First-principles data

beta-trisilicon tetranitride, Nb_Si defect, total magnetic moment 1 μB for q = -2 and 0 μB for q = -3 by r²SCAN (remark: one charge is never the lowest (negative U); one charge would lose its carrier to a band) => ΔQ (-2/-3) 5.73 amu^½ Å, largest atom displacement on changing charge state, -2/-3 0.76 angstrom
3C-gallium monophosphide, Au_Ga defect, total magnetic moment 1 μB for q = -1 and 0 μB for q = -2 by DD-r2SCAN => ΔQ (-1/-2) 2.01 amu^½ Å, largest atom displacement on changing charge state, -1/-2 0.07 angstrom
m-hafnium(IV) oxide, Pb_Hf defect, total magnetic moment 1 μB for q = -1 and 0 μB for q = -2 by HSE (remark: one charge is never the lowest (negative U)) => ΔQ (-1/-2) 1.73 amu^½ Å, largest atom displacement on changing charge state, -1/-2 0.14 angstrom
CuAu-I ordered InGaAs2, V_Ga defect, total magnetic moment 1 μB for q = -2 and 0 μB for q = -3 by HISS => ΔQ (-2/-3) 5.10 amu^½ Å, largest atom displacement on changing charge state, -2/-3 0.41 angstrom
interstitial H defect in the near-interface region of an Al2O3/4H-SiC(0001) stack, 4.8 Å into the 4H-SiC from interface 2, the C face, (000-1), of 4H-SiC against Al2O3, bonded to 1 C + 1 Si at charge +1, bonded to 3 Si at charge -1 by HSE (remark: one site in one model; a metastable level; this method missed its lab check; includes rebonding) => ΔQ (+1/0) 1.7 amu^½ Å
alpha-quartz silicon(IV) oxide, Bi_Si defect, total magnetic moment 0 μB for q = +1 and 1 μB for q = 0 by HISS => ΔQ (+1/0) 5.65 amu^½ Å, largest atom displacement on changing charge state, +1/0 0.59 angstrom
monoclinic indium gallium zinc oxide (InGaZnO4) [P2/m, #10], Rh_Ga defect, ordered cations, spin moment of 0 μB in the +2 charge state and 1 μB in the +1 charge state by DD-r2SCAN => ΔQ (+2/+1) 2.60 amu^½ Å, largest atom displacement on changing charge state, +2/+1 0.17 angstrom
oxygen vacancy near the a-Al2O3/a-InGaZn4O7 interface, mixed Al/Ga/Zn coordination (1/1/2), 0.2 Å inside a-Al2O3 from interface 1 by HSE (remark: one site in one model; one charge is only metastable; a nearby site is lower; a lower state of another sort isn't counted; not converged with the cell's size; a lower structure may be missing; this method missed its lab check; includes rebonding) => ΔQ (+2/0) 19.1 amu^½ Å